| compound | case | theory | remark | result |
|---|---|---|---|---|
| gaseous SiF3(hmds) | name: (bis(trimethylsilyl)amino)trifluorosilane | ωB97M-V//ωB97X-D3(BJ) | the ion is at best metastable | Si 3p AO contribution to the excess-electron MO (optimized anion) 41 %; Si 3s AO contribution to the excess-electron MO (optimized anion) 28 %; F 2p AO contribution to the excess-electron MO (optimized anion) 19 %; added-electron orbital character not attributable to occupied free-atom shells (geometry-optimized anion) 6 %; RMS radius of the excess-electron orbital in the relaxed anion 1.8 angstrom |
| amorphous oxide of Ga and Zn in the atomic ratio 1:2 | O atom (bonded to 1 Ga and 3 Zn; 3.89 Å from the defect) at an O vacancy (charge 0; the missing O was bonded to 2 Ga and 1 Zn; nearest metals Zn at 1.5 Å, Ga at 1.9 Å, Ga at 2.4 Å, Zn at 3.2 Å and Zn at 3.4 Å) | LAK on r2SCAN geometries | such values missed their lab check; a learned potential made the glass; the sign means little, as η is near 1 | ¹⁷O C_Q -1.85 MHz |
| V_O with added N near the a-HfO2/a-SiO2 interface | z = 2.7 Å into amorphous HfO2, with z = 0 at interface 1 | HSE06 | one site in one model | total spin magnetisation in charge state +3 0.00 μB; minimum bond length at the N atom (N–O bond), charge state +3 1.416 angstrom; partial charge of the nitrogen atom from intrinsic atomic orbitals, charge state +3 -0.20 e |
| Sn(NMe2)4 adsorbed on GaN(0001), with NH2 on three in four of the top Ga atoms and NH3 on the rest | coverage 0.95 per nm², intact | ωB97M-V//r2SCAN+rVV10 | not checked against measurements; the slab has an unscreened polarization field | adsorption energy, defined as E(adsorbate/surface) − E(surface) − E(free adsorbate) -0.79 eV |
| amorphous In-Ga-Zn-O (In:Ga:Zn = 3:2:1) | O atom (bonded to 3 In; 2.60 Å from the defect) at interstitial H (charge +1; as a hydroxyl; nearest metals Zn at 2.3 Å, In at 2.4 Å, In at 2.6 Å, In at 2.7 Å and In at 3.5 Å) | HSE06 on r2SCAN geometries | such values missed their lab check; a learned potential made the glass | ¹⁷O C_Q 6.35 MHz |
| aqueous reaction HOCl + H16Si10 (SMILES [SiH2]1[SiH]2[SiH2][SiH]3[SiH2][SiH]1[SiH2][SiH]([SiH2]2)[SiH2]3) → HCl + H16OSi10 (SMILES O1[SiH2][SiH]2[SiH2][SiH]3[SiH2][SiH]1[SiH2][SiH]([SiH2]2)[SiH2]3) | 1 M in pure H2O, no dissociation, no explicit solvent waters | PBE0-D3(BJ)/SMD//B3LYP-D4 | checked against only a few measurements | G(products) − G(reactants) at 25 °C -354.9 kJ/mol |
| N migration along the Σ9 (114)[1-10] symmetric tilt GB of bcc Mo | - | RPBE | the same calculation in r2SCAN missed its lab check | interstitial N migration energy along [1-10] 1.16 eV; interstitial N migration energy along [22-1] 2.60 eV |
| m-hafnium oxide | nearest-neighbor Lu_Hf–Ti_Hf pair, charge +2, spin 3/2, about C1 symmetry, nucleus: O with 2 Hf at 2.17 to 2.19 Å, 1 Ti at 2.21 Å and 2 O at 2.47 to 2.48 Å, 2.47 Å from the atom with the most spin | HSE06 | - | PAW-sphere p spin population of the atom 0.647 electrons |